First-principles data

PBEsol (partly with r²SCAN force constants) + T-matrix and Boltzmann transport gives the point defect B_O in MgO (1E20 defects/cm3 of charge +3, B shifted off its lattice site (interstitial-like, adjacent vacancy), phonon scattering by carriers not included) (remark: the same calculation in r2SCAN missed its lab check on dopants that give free carriers; the defect's scattering is probably a little low) a lattice thermal conductivity suppression (1 − κL/κL,0) at room temperature of 37 % and a 1/κ_defective − 1/κ_pristine at room temperature of 11 m K/kW.
PBEsol (partly with r²SCAN force constants) + T-matrix and Boltzmann transport gives the point defect Sb_Si in beta-Si3N4 (#176) (1E20 defects/cm3 of charge -1, Sb shifted off its lattice site (interstitial-like, adjacent vacancy), no phonon scattering by carriers, direction-averaged) (remark: the same calculation in r2SCAN missed its lab check on dopants that give free carriers; the defect's scattering is probably a little low; this method makes the pure crystal's conductivity far too high; a defect's relative effect may be much too large) a lattice thermal conductivity suppression (1 − κL/κL,0) at room temperature of 67 %.
r²SCAN + T-matrix and Boltzmann transport predicts that the point defect Cu_Ga in GaAs ([defect] = 1×10²⁰ cm⁻³, q = -2, ignoring scattering from mobile carriers) (remark: this method missed its lab check on dopants that give free carriers; the defect's scattering is probably a little low; the change in the bonds probably reaches beyond the atoms calculated) has a lattice thermal conductivity suppression (1 − κL/κL,0) at room temperature of 18 % and a 1/κ_defective − 1/κ_pristine at room temperature of 5.1 m K/kW.
PBEsol (partly with r²SCAN force constants) + T-matrix and Boltzmann transport gives the point defect K_In in bixbyite In2O3 (In site with S6 symmetry, charge state -2, free-carrier scattering neglected, defect concentration 1 × 10²⁰ cm⁻³) (remark: the same calculation in r2SCAN missed its lab check on dopants that give free carriers; the defect's scattering is probably a little low; rough, as an atom is too loosely held to be harmonic) a lattice thermal conductivity suppression (1 − κL/κL,0) at room temperature of 12 % and a 1/κ_defective − 1/κ_pristine at room temperature of 11 m K/kW.
HSE06 (partly with r²SCAN force constants) + T-matrix and Boltzmann transport gives the point defect F_i in cubic diamond (C) (uncharged, spin moment 1 μB per defect, 1e20 defects per cm³) (remark: the same calculation in r2SCAN missed its lab check; leaves out scattering by the defect's spin or reorientation; from a small supercell, whose images affect the defect strongly; rough, as an atom is too loosely held to be harmonic) a lattice thermal conductivity suppression (1 − κL/κL,0) at room temperature of 66 % and a 1/κ_defective − 1/κ_pristine at room temperature of 0.73 m K/kW.
PBEsol (partly with r²SCAN force constants) + T-matrix and Boltzmann transport predicts that the point defect Cr_C in β-SiC (charge state +1, 3 unpaired electrons, off-site Cr resembling a vacancy-interstitial pair, free-carrier scattering neglected, defect concentration 1 × 10²⁰ cm⁻³) (remark: the same calculation in r2SCAN missed its lab check on dopants that give free carriers; the defect's scattering is probably a little low; leaves out scattering by the defect's spin or reorientation; may not be converged in the phonon mesh) has a lattice thermal conductivity suppression (1 − κL/κL,0) at room temperature of 71 % and a 1/κ_defective − 1/κ_pristine at room temperature of 5.0 m K/kW.
r²SCAN + T-matrix and Boltzmann transport predicts that Ga on Si's site in diamond cubic Si (Fd-3m) (charge -1, no free-carrier scattering, 1e20 defects/cm³) (remark: this method missed its lab check on dopants that give free carriers) has a lattice thermal conductivity suppression (1 − κL/κL,0) at room temperature of 41 % and a 1/κ_defective − 1/κ_pristine at room temperature of 4.3 m K/kW.
HSE06 (partly with r²SCAN force constants) + T-matrix and Boltzmann transport predicts that the point defect Au_i in Ge ([defect] = 1×10²⁰ cm⁻³, q = +1, ignoring scattering from mobile carriers) (remark: the same calculation in r2SCAN missed its lab check on dopants that give free carriers; rough, as an atom is too loosely held to be harmonic) has a lattice thermal conductivity suppression (1 − κL/κL,0) at room temperature of 59 % and a 1/κ_defective − 1/κ_pristine at room temperature of 22 m K/kW.
r²SCAN + T-matrix and Boltzmann transport gives the point defect W_Ga in monoclinic Ga2O3 (direction-averaged, octahedral Ga position, defect charge +3, N_defect = 1 x 10^20 cm^-3, carrier scattering of phonons omitted) (remark: this method missed its lab check on dopants that give free carriers; the defect's scattering is probably a little low; the change in the bonds probably reaches beyond the atoms calculated; probably a little high, from the phonon mesh) a lattice thermal conductivity suppression (1 − κL/κL,0) at room temperature of 42 % and a 1/κ_defective − 1/κ_pristine at room temperature of 39 m K/kW.
HSE06 (partly with r²SCAN force constants) + T-matrix and Boltzmann transport predicts that the point defect Mg_Al in α-Al2O3 (-1 charge state, 1 × 10²⁰ defects per cm³, excluding scattering by free carriers, isotropic average) (remark: the same calculation in r2SCAN missed its lab check on dopants that give free carriers; the defect's scattering is probably a little low) has a lattice thermal conductivity suppression (1 − κL/κL,0) at room temperature of 3.6 % and a 1/κ_defective − 1/κ_pristine at room temperature of 1.0 m K/kW.
HSE06 (partly with r²SCAN force constants) + T-matrix and Boltzmann transport gives the point defect As_Zn in ZnInGaO4 (#160) (ordered cell, q = +3, no phonon-electron scattering, n_def = 1e20 cm⁻³, isotropic average) (remark: the same calculation in r2SCAN missed its lab check on dopants that give free carriers; the defect's scattering is probably a little low; the real, disordered material conducts heat much less well; probably a little high, from the phonon mesh) a lattice thermal conductivity suppression (1 − κL/κL,0) at room temperature of 32 % and a 1/κ_defective − 1/κ_pristine at room temperature of 19 m K/kW.
HSE06 (partly with r²SCAN force constants) + T-matrix and Boltzmann transport gives the point defect Sb_As in cubic BAs (defect conc. 1E20/cm³, charge 0) (remark: the same calculation in r2SCAN missed its lab check) a lattice thermal conductivity suppression (1 − κL/κL,0) at room temperature of 85 % and a 1/κ_defective − 1/κ_pristine at room temperature of 3.6 m K/kW.
HSE06 (partly with r²SCAN force constants) + T-matrix and Boltzmann transport gives the point defect B_Al in AlN (defect charge q = 0, n_def = 1 × 10^20 cm^-3, orientation-averaged) (remark: the same calculation in r2SCAN missed its lab check) a lattice thermal conductivity suppression (1 − κL/κL,0) at room temperature of 24 % and a 1/κ_defective − 1/κ_pristine at room temperature of 0.95 m K/kW.
PBEsol (partly with r²SCAN force constants) + T-matrix and Boltzmann transport gives the point defect Ti_In in InP ([defect] = 1×10²⁰ cm⁻³, q = +1, ignoring scattering from mobile carriers) (remark: the same calculation in r2SCAN missed its lab check on dopants that give free carriers; the defect's scattering is probably a little low) a lattice thermal conductivity suppression (1 − κL/κL,0) at room temperature of 58 % and a 1/κ_defective − 1/κ_pristine at room temperature of 27 m K/kW.
HSE06 (partly with r²SCAN force constants) + T-matrix and Boltzmann transport gives the point defect Ca_In in InAs ([defect] = 1×10²⁰ cm⁻³, q = -1, ignoring scattering from mobile carriers) (remark: the same calculation in r2SCAN missed its lab check on dopants that give free carriers; the defect's scattering is probably a little low) a lattice thermal conductivity suppression (1 − κL/κL,0) at room temperature of 53 % and a 1/κ_defective − 1/κ_pristine at room temperature of 41 m K/kW.
HSE06 (partly with r²SCAN force constants) + T-matrix and Boltzmann transport predicts that the point defect N_P in cubic AlP (defect conc. 1E20/cm³, charge 0) (remark: the same calculation in r2SCAN missed its lab check) has a lattice thermal conductivity suppression (1 − κL/κL,0) at room temperature of 31 % and a 1/κ_defective − 1/κ_pristine at room temperature of 4.3 m K/kW.
PBEsol (partly with r²SCAN force constants) + T-matrix and Boltzmann transport gives the point defect Mg_Al in AlSb ([defect] = 1×10²⁰ cm⁻³, q = -1, ignoring scattering from mobile carriers) (remark: the same calculation in r2SCAN missed its lab check on dopants that give free carriers; the defect's scattering is probably a little low) a lattice thermal conductivity suppression (1 − κL/κL,0) at room temperature of 35 % and a 1/κ_defective − 1/κ_pristine at room temperature of 13 m K/kW.
HSE06 (partly with r²SCAN force constants) + T-matrix and Boltzmann transport predicts that the point defect As_Ga in GaN (+2 charge state, 1 × 10²⁰ defects per cm³, excluding scattering by free carriers, isotropic average) (remark: the same calculation in r2SCAN missed its lab check on dopants that give free carriers; the defect's scattering is probably a little low) has a lattice thermal conductivity suppression (1 − κL/κL,0) at room temperature of 26 % and a 1/κ_defective − 1/κ_pristine at room temperature of 1.4 m K/kW.
HSE06 (partly with r²SCAN force constants) + T-matrix and Boltzmann transport gives Li on Hf's site in monoclinic HfO2 (P21/c) (charge -3, no free-carrier scattering, 1e20 defects/cm³, averaged over directions) (remark: the same calculation in r2SCAN missed its lab check on dopants that give free carriers; the defect's scattering is probably a little low; the host's anharmonic force constants fit less well than usual; rough, as an atom is too loosely held to be harmonic) a lattice thermal conductivity suppression (1 − κL/κL,0) at room temperature of 29 % and a 1/κ_defective − 1/κ_pristine at room temperature of 31 m K/kW.
PBEsol (partly with r²SCAN force constants) + T-matrix and Boltzmann transport gives interstitial O in BN (F-43m) (charge +1, 1 unpaired electron, no free-carrier scattering, 1e20 defects/cm³) (remark: the same calculation in r2SCAN missed its lab check on dopants that give free carriers; the defect's scattering is probably a little low; leaves out scattering by the defect's spin or reorientation; from a small supercell, whose images affect the defect strongly) a lattice thermal conductivity suppression (1 − κL/κL,0) at room temperature of 48 % and a 1/κ_defective − 1/κ_pristine at room temperature of 1.1 m K/kW.
PBEsol (partly with r²SCAN force constants) + T-matrix and Boltzmann transport predicts that Bi on Si's site in zinc-blende GeSi (F-43m) (ordered model, charge +1, no free-carrier scattering, 1e20 defects/cm³) (remark: the same calculation in r2SCAN missed its lab check on dopants that give free carriers; from a small supercell, whose images affect the defect strongly; the real, disordered material conducts heat much less well) has a lattice thermal conductivity suppression (1 − κL/κL,0) at room temperature of 66 % and a 1/κ_defective − 1/κ_pristine at room temperature of 18 m K/kW.
HSE06 (partly with r²SCAN force constants) + T-matrix and Boltzmann transport predicts that the point defect Zn_Be in wurtzite BeO (defect charge q = 0, n_def = 1 × 10^20 cm^-3, orientation-averaged) (remark: the same calculation in r2SCAN missed its lab check) has a lattice thermal conductivity suppression (1 − κL/κL,0) at room temperature of 53 % and a 1/κ_defective − 1/κ_pristine at room temperature of 2.9 m K/kW.
PBEsol (partly with r²SCAN force constants) + T-matrix and Boltzmann transport predicts that the point defect Cl_As in AlAs ([defect] = 1×10²⁰ cm⁻³, q = +2, ignoring scattering from mobile carriers) (remark: the same calculation in r2SCAN missed its lab check on dopants that give free carriers; the defect's scattering is probably a little low; rough, as an atom is too loosely held to be harmonic) has a lattice thermal conductivity suppression (1 − κL/κL,0) at room temperature of 75 % and a 1/κ_defective − 1/κ_pristine at room temperature of 43 m K/kW.